Computed values

the reaction MoO2I* → MoOI* + O* on Si-terminated hexagonal MoSi2(10-11) was studied in optB88-vdW//rev-vdW-DF2 (remark: this method puts whole depositions too far uphill), where its reaction energy (each species adsorbed separately) equals -0.11 eV.

Within optB88-vdW//rev-vdW-DF2, the reaction Rh(acac)(cod)* + O* → Rh(cyclo[CCH2CH2CHCHCH2CH2CH])(acac)* + OH* on Rh(211) (acac: acetylacetonate, cod: 1,5-cyclooctadiene) (remark: this method puts whole depositions too far uphill) is found to have a reaction energy (each species adsorbed separately) of -0.90 eV.

the elementary step SiClCH3* + * → SiCH3* + Cl* on Mo(110) was studied in r2SCAN+rVV10//rev-vdW-DF2 (remark: not checked against measurements), where its reaction energy (each species adsorbed separately) equals -1.77 eV.

Within rev-vdW-DF2//r2SCAN+rVV10, the reaction MoO2Cl2 → MoO2Cl* + Cl* on bare (001) face of TiSi2 in the C54 structure (Strukturbericht notation) (1.57 nm² periodic slab model) (remark: not checked against measurements; other bonds change too; the slab has a lower form) is found to have a reaction energy (from the separated reactants to the adsorbed products) of -5.14 eV.

Within RPBE//rev-vdW-DF2, the Langmuir–Hinshelwood step cyclo[CH(O)CH2CH2CHCHCH2CH2CH](a) + O(a) → cyclo[C(O)CH2CH2CHCHCH2CH2CH](a) + OH(a) over Cu(111) (remark: not checked against measurements) is found to have a reaction energy (each species adsorbed separately) of -0.54 eV.

the reaction Al(N(CH3)2)Cl2* → Al(N(CH3)2)Cl* + Cl* on Al-terminated Al3Ta(110) was studied in rev-vdW-DF2 (remark: this method puts whole depositions too far uphill), where its reaction energy (each species adsorbed separately) equals 0.51 eV.

the reaction Ta(CH3O)3(NH)* → Ta(CH3O)2(NH)* + CH3O* on N-terminated ε-TaN(10-11) was studied in rev-vdW-DF2 (remark: this method puts whole depositions too far uphill), where its reaction energy (each species adsorbed separately) equals -0.89 eV.

Within r2SCAN+rVV10//rev-vdW-DF2, decomposition of surface-bound Ru(cyclo-C(CHCH3)CHCHCHCH) to adsorbed Ru and adsorbed cyclo-C(CHCH3)CHCHCHCH on ruthenium (0001) (remark: this method puts whole depositions too far uphill) is found to have a reaction energy (each species adsorbed separately) of -0.49 eV.

Within ωB97M-V//r2SCAN+rVV10, the reaction OH* + Hthd → thd* + H2O (Hthd = 2,2,6,6-tetramethyl-3,5-heptanedione (enol)) on amorphous Al2O3 with 7.2 OH per nm² (2.22 nm² cell) (remark: not checked against measurements; one patch of a glass that a learned potential made; the slab has a lower form) is found to have a reaction energy (from the separated reactants to the adsorbed products) of -1.40 eV, a reaction energy (from the separated reactants to the separated products) of -0.60 eV and a desorption energy of the gaseous product of 0.80 eV.

Within ωB97M-V//r2SCAN+rVV10, the reaction Ru(tmm)(CO)3 → Ru(tmm)(CO)2* + CO (Ru(tmm)(CO)3 = tricarbonyl(trimethylenemethane)ruthenium) at a full inhibitor layer of 2,2,6,6-tetramethyl-3,5-heptanedione (enol) (bound by Hthd + OH* → C11H19O2* + H2O; 1.4 per nm²), less one molecule per cell, on a-SiO2 slab with 4.1 surface OH per nm² (1.45 nm² periodic slab model) (remark: not checked against measurements; one patch of a glass that a learned potential made; the slab has a lower form) is found to have a reaction energy (from the separated reactants to the adsorbed products) of 0.24 eV and a reaction energy (from the separated reactants to the separated products) of 0.52 eV.

The reaction O-H* + Hf(OtBu)4 → O-Hf(OtBu)3* + tBuOH (Hf(OtBu)4 = tetrakis(tert-butoxo)hafnium) on hydroxylated m-ZrO2(-111) slab carrying 4.5 bridging OH per nm² (1.33 nm² periodic slab model) was studied in ωB97M-V//r2SCAN+rVV10 (remark: not checked against measurements), where its reaction energy (from the separated reactants to the adsorbed products) equals -2.34 eV, its reaction energy (from the separated reactants to the separated products) equals -1.73 eV, its reaction energy (from the separated reactants to the separated products, with the surface annealed) equals -1.94 eV and its desorption energy of the gaseous product equals 0.61 eV.

the reaction dmap* → CH3N(CH3)CH2C(CH3)O* + H* on Ni(111) (dmap: 1-dimethylamino-2-propoxide) was studied in r2SCAN+rVV10//rev-vdW-DF2 (remark: not checked against measurements), where its reaction energy (each species adsorbed separately) equals 0.29 eV.

the reaction Ti(CH3CH(CH3)OH)(CH3CH(CH3)O)3N* → Ti(CH3CH(CH3)O)3N* + CH3CH(CH3)OH* on N/Ti-terminated TiN(100) was studied in RPBE//rev-vdW-DF2 (remark: this method puts whole depositions too far uphill), where its reaction energy (each species adsorbed separately) equals -0.15 eV.

Within RPBE//r2SCAN+rVV10, the reaction Cl* + H* → HCl(g) (recombinative desorption) at neighbouring atoms of two dimers in one row (Si-Cl and Si-H) on otherwise pristine Si(001)-2×1 surface except for one Ga atom located just underneath the site (2.36 nm² simulation cell) (remark: not checked against measurements) is found to have a reaction energy (to the separated products) of 2.05 eV.

Within r2SCAN+rVV10, the reaction Cl* + H* → HCl(g) (recombinative desorption) at neighbouring atoms of two dimers in one row (Ge-Cl and Ge-H) on otherwise clean Si(001)-2×1, with its top two layers of Ge (2.36 nm² simulation cell) (remark: not checked against measurements; a state with two lone dangling bonds may have a lower, spin-polarized form) is found to have a reaction energy (to the separated products) of 1.72 eV, a reaction energy (to the adsorbed products, before desorption) of 1.27 eV and a desorption energy of the gaseous product of 0.44 eV.

The reaction C3H9OSi* + H2 → C3H10OSi + H* at a full inhibitor layer of (dimethylamino)trimethylsilane (bound by SiMe3(NMe2) + H* → SiC3H9* + C2H7N; 2.7 per nm²) on OH-terminated a-MoO3 (4.1 OH/nm²) as a model for molybdenum native oxide (1.46 nm² periodic slab model) was studied in ωB97M-V//r2SCAN+rVV10 (remark: r2SCAN+rVV10 missed its lab check on layers' densities and losses; one patch of a glass that a learned potential made), where its reaction energy (from the separated reactants to the adsorbed products) equals 0.61 eV, its reaction energy (from the separated reactants to the separated products) equals 1.30 eV and its desorption energy of the gaseous product equals 0.68 eV.

the reaction CuI* + Al* → AlI* + Cu* on Al-terminated θ-CuAl2(001) was studied in r2SCAN+rVV10//rev-vdW-DF2 (remark: this method puts whole depositions too far uphill; the surface itself rearranges), where its reaction energy (each species adsorbed separately) equals 0.37 eV.

Within r2SCAN+rVV10//rev-vdW-DF2, the reaction Ir(C2H5)F5* + H* → IrF5* + C2H6* on Ir(111) (remark: this method puts whole depositions too far uphill) is found to have a reaction energy (each species adsorbed separately) of -0.08 eV.

The ligand transfer O* + NbF5 → O-NbF4* + F*, which hands F to a top Ga atom (originally bonded to 3 O) on bare β-Ga2O3(010) (1.37 nm² cell) was studied in ωB97M-V//r2SCAN+rVV10 (remark: not checked against measurements; other bonds change too; the surface is metastable, as it has a lower form), where its reaction energy (from the separated reactants to the product, at the best site found) equals -4.80 eV.

CH2C(CH)CCH(a) → CH2C(C)CCH(a) + H(a) on the (110) face of CsCl-prototype RuSi terminated by both Ru and Si was studied in r2SCAN+rVV10//rev-vdW-DF2 (remark: not checked against measurements), where its reaction energy (each species adsorbed separately) equals 0.69 eV.

Within r2SCAN+rVV10//rev-vdW-DF2, the reaction SiHF3* → SiHF2* + F* on Si-terminated IrSi(011) (axes b < a < c) (remark: not checked against measurements) is found to have a reaction energy (each species adsorbed separately) of -1.77 eV.

Within rev-vdW-DF2, the reaction SiCl3OC(CH3)(CHC(CH3)(O))* → acac* + SiCl3* on Ni/Si-terminated NiSi(111) (acac: acetylacetonate) (remark: not checked against measurements; a lower, chelated state may have been missed) is found to have a reaction energy (each species adsorbed separately) of -0.86 eV.

Within r2SCAN+rVV10//rev-vdW-DF2, *Al(CH3)2 + *TiF4 → *Al(CH3)2F + *TiF3 on Al-terminated Al3Ti(110) (remark: this method puts whole depositions too far uphill; may include the slab's own magnetism) is found to have a reaction energy (each species adsorbed separately) of 0.33 eV.

Within r2SCAN on r2SCAN+rVV10 geometries, the reaction Si-N + H2S → Si-SH + H-N of one molecule with one Si-N bond in amorphous SiCN:H dielectric whose H atomic fraction is 39% (represented by Si36N22C28H54) (one representative bond, d(Si–N) = 1.73 Å, attacked Si bound to 2 N + 2 C, leaving N to 1 H + 2 Si, angles to the bond at N = 121°, 123°) (remark: the same calculation in r2SCAN+rVV10 missed its lab check on reaction energies; the glass is a bond-switching model; the attacked bond doesn't fully break) is found to have a reaction energy (from the free gas and the empty glass, negative if favourable) of 1.17 eV.